| Compound | Space group | System | Functional | Remark | Result |
|---|---|---|---|---|---|
| (11-21)-oriented WCoP surface | P-62m, No. 189 | - | RPBE | on the CoP side of (11−21), next to Co and W | RPBE energy barrier for dissociative chemisorption of N2(g) 0.37 eV; RPBE activation energy for N2* dissociation 1.08 eV; RPBE transition-state energy for N2 dissociation 0.37 eV; E_ads(dissociated N2, adjacent fragments, RPBE) -2.54 eV |
| (001)-oriented Ca3Zn4 surface | Immm, No. 71 | - | RPBE | on (001), next to Ca and Zn | RPBE energy barrier for dissociative chemisorption of N2(g) 1.49 eV; RPBE activation energy for N2* dissociation 1.65 eV; RPBE transition-state energy for N2 dissociation 1.49 eV; E_ads(dissociated N2, adjacent fragments, RPBE) 0.15 eV |
| (111)-oriented Fe11B3 surface | Fm-3m, No. 225 | - | RPBE | on (111), next to Fe | RPBE energy barrier for dissociative chemisorption of N2(g) 0.26 eV; RPBE activation energy for N2* dissociation 0.63 eV; RPBE transition-state energy for N2 dissociation 0.26 eV; E_ads(dissociated N2, adjacent fragments, RPBE) -1.22 eV |
| (010)-oriented CaNiZn2 surface | Cmcm, No. 63 | - | RPBE | on (010), next to Ca, Ni and Zn | RPBE energy barrier for dissociative chemisorption of N2(g) 1.70 eV; RPBE activation energy for N2* dissociation 1.88 eV; RPBE transition-state energy for N2 dissociation 1.7 eV; E_ads(dissociated N2, adjacent fragments, RPBE) 0.21 eV |
| TiTa6MoP8 | Cmm2 | (001) surface | RPBE | on the TiMo side of (001), next to Mo and Ti | RPBE energy barrier for dissociative chemisorption of N2(g) 0.13 eV; RPBE activation energy for N2* dissociation 1.39 eV; RPBE transition-state energy for N2 dissociation 0.13 eV; E_ads(dissociated N2, adjacent fragments, RPBE) -1.16 eV |
| (010)-oriented Co3Si surface | Cmmm, No. 65 | - | RPBE | on (010), next to Co | RPBE energy barrier for dissociative chemisorption of N2(g) 1.87 eV; RPBE activation energy for N2* dissociation 2.11 eV; RPBE transition-state energy for N2 dissociation 1.87 eV |
| (131)-oriented Y3SiTe2 surface | C2/m, No. 12 | - | RPBE | on (131), next to Si and Y | RPBE energy barrier for dissociative chemisorption of N2(g) 1.05 eV; E_ads(dissociated N2, adjacent fragments, RPBE) -1.90 eV |
| (110)-oriented ScNi4Ge surface | Cccm, No. 66 | - | RPBE | on the Sc2NiGe side of (110), nearest to Ni | RPBE energy barrier for dissociative chemisorption of N2(g) 0.20 eV; RPBE activation energy for N2* dissociation 1.72 eV; RPBE transition-state energy for N2 dissociation 0.20 eV |
| (001)-oriented Ta2ReB2 surface | Pmmn, No. 59 | - | RPBE | on (001), nearest to Ta | RPBE energy barrier for dissociative chemisorption of N2(g) 0.01 eV |
| (001)-oriented WMo2B2 surface | Pmmn, No. 59 | - | RPBE | on (001), next to B and Mo | RPBE energy barrier for dissociative chemisorption of N2(g) 1.09 eV; RPBE activation energy for N2* dissociation 1.84 eV; RPBE transition-state energy for N2 dissociation 1.09 eV; E_ads(dissociated N2, adjacent fragments, RPBE) -0.43 eV |
| (001)-oriented LaRu2Si surface | I4_1/amd, No. 141 | - | RPBE | on the La side of (001), next to La | RPBE energy barrier for dissociative chemisorption of N2(g) 0.14 eV |
| (001)-oriented MoNi3 surface | Pmmn, No. 59 | - | RPBE | on (001), next to Mo and Ni | RPBE energy barrier for dissociative chemisorption of N2(g) 1.09 eV; RPBE activation energy for N2* dissociation 1.34 eV; RPBE transition-state energy for N2 dissociation 1.09 eV; E_ads(dissociated N2, adjacent fragments, RPBE) -0.07 eV |
| (010)-oriented Sc7ZrNiCuGe6 surface | P-1, No. 2 | - | RPBE | on (010), with the saddle 0.13 eV below the gas | RPBE energy barrier for dissociative chemisorption of N2(g) 0.00 eV |
| (11-1)-oriented Pr2Co2Al surface | C2/c, No. 15 | - | RPBE | on (11−1), nearest to Co | RPBE energy barrier for dissociative chemisorption of N2(g) 0.17 eV |
| (0001)-oriented Re3Co surface | P6_3/mmc, No. 194 | - | RPBE | on (0001), next to Co and Re | RPBE energy barrier for dissociative chemisorption of N2(g) 0.44 eV; RPBE activation energy for N2* dissociation 0.82 eV; RPBE transition-state energy for N2 dissociation 0.44 eV; E_ads(dissociated N2, adjacent fragments, RPBE) -0.37 eV |
| (111)-oriented FeBe2 surface | Fd-3m, No. 227 | - | RPBE | on the Fe side of (111), next to Be and Fe | RPBE energy barrier for dissociative chemisorption of N2(g) 0.44 eV; RPBE activation energy for N2* dissociation 0.86 eV; RPBE transition-state energy for N2 dissociation 0.44 eV; E_ads(dissociated N2, adjacent fragments, RPBE) -0.40 eV |
| CaLaCoNiAl4 | P21/m | (001) surface | RPBE | on (001), next to Al, Ca and La | RPBE energy barrier for dissociative chemisorption of N2(g) 0.42 eV; RPBE activation energy for N2* dissociation 0.94 eV; RPBE transition-state energy for N2 dissociation 0.42 eV; E_ads(dissociated N2, adjacent fragments, RPBE) -0.98 eV |
| Eu2Co17 | R-3m | (10-11) surface | RPBE | on (10−11), next to Co and Eu | RPBE energy barrier for dissociative chemisorption of N2(g) 0.92 eV; RPBE activation energy for N2* dissociation 1.51 eV; RPBE transition-state energy for N2 dissociation 0.92 eV; E_ads(dissociated N2, adjacent fragments, RPBE) -0.14 eV |
| (210)-oriented VMnP surface | Pnma, No. 62 | - | RPBE | on (210), next to Mn and V | RPBE energy barrier for dissociative chemisorption of N2(g) 0.74 eV; RPBE activation energy for N2* dissociation 1.15 eV; RPBE transition-state energy for N2 dissociation 0.74 eV |
| Th2RhCu2 | Cmcm | (010) surface | RPBE | on (010), next to Rh and Th | RPBE energy barrier for dissociative chemisorption of N2(g) 0.74 eV; RPBE activation energy for N2* dissociation 0.98 eV; RPBE transition-state energy for N2 dissociation 0.74 eV; E_ads(dissociated N2, adjacent fragments, RPBE) -1.14 eV |
| BaCaZn | P4/nmm | (001) surface | RPBE | on (001), next to Ba, Ca and Zn | RPBE energy barrier for dissociative chemisorption of N2(g) 0.74 eV; RPBE activation energy for N2* dissociation 1.14 eV; RPBE transition-state energy for N2 dissociation 0.74 eV; E_ads(dissociated N2, adjacent fragments, RPBE) -0.66 eV |
| (100)-oriented CaTbTl2 surface | P4/mmm, No. 123 | - | RPBE | on the TbTl side of (100), next to Tb and Tl | RPBE energy barrier for dissociative chemisorption of N2(g) 0.32 eV |
| YThSi2 | C2/c | (001) surface | RPBE | on (001), with the saddle 0.06 eV below the gas | RPBE energy barrier for dissociative chemisorption of N2(g) 0.00 eV |
| (11-20)-oriented TiRu2OsAl2 surface | P-3m1, No. 164 | - | RPBE | on (11−20), nearest to Os | RPBE energy barrier for dissociative chemisorption of N2(g) 0.08 eV |
| (10-10)-oriented CaMg4Zn surface | P-6m2, No. 187 | - | RPBE | on the CaMg side of (10−10), nearest to Mg | RPBE energy barrier for dissociative chemisorption of N2(g) 0.19 eV |
| (010)-oriented LaCo4Zn surface | Cmmm, No. 65 | - | RPBE | on the Co side of (010), next to Co | RPBE energy barrier for dissociative chemisorption of N2(g) 1.51 eV; RPBE transition-state energy for N2 dissociation 1.51 eV |
| Sr3Rh2 | R-3 | (0001) surface | RPBE | on (0001), nearest to Rh | RPBE energy barrier for dissociative chemisorption of N2(g) 1.15 eV; RPBE activation energy for N2* dissociation 2.37 eV; RPBE transition-state energy for N2 dissociation 1.15 eV; E_ads(dissociated N2, adjacent fragments, RPBE) 0.57 eV |
| (010)-oriented Lu3Ru2Ge3 surface | Cmcm, No. 63 | - | RPBE | on (010), nearest to Ge | RPBE energy barrier for dissociative chemisorption of N2(g) 0.61 eV; RPBE activation energy for N2* dissociation 1.05 eV; RPBE transition-state energy for N2 dissociation 0.61 eV; E_ads(dissociated N2, adjacent fragments, RPBE) -1.46 eV |
| (101)-oriented LaNiAl surface | Pnma, No. 62 | - | RPBE | on (101), next to La and Ni | RPBE energy barrier for dissociative chemisorption of N2(g) 0.09 eV; RPBE activation energy for N2* dissociation 0.82 eV; RPBE transition-state energy for N2 dissociation 0.09 eV; E_ads(dissociated N2, adjacent fragments, RPBE) -0.82 eV |
| (001)-oriented Ho2Ni2Al surface | Immm, No. 71 | - | RPBE | on (001), nearest to Ni | RPBE energy barrier for dissociative chemisorption of N2(g) 0.55 eV; RPBE activation energy for N2* dissociation 0.83 eV; RPBE transition-state energy for N2 dissociation 0.55 eV |
| (001)-oriented Fe2Al3 surface | I4/mmm, No. 139 | - | RPBE | on (001), next to Al | RPBE energy barrier for dissociative chemisorption of N2(g) 1.51 eV |
| (101)-oriented ScTiCo2Si2 surface | P2_1/m, No. 11 | - | RPBE | on (101), next to Si and Ti | RPBE energy barrier for dissociative chemisorption of N2(g) 0.63 eV |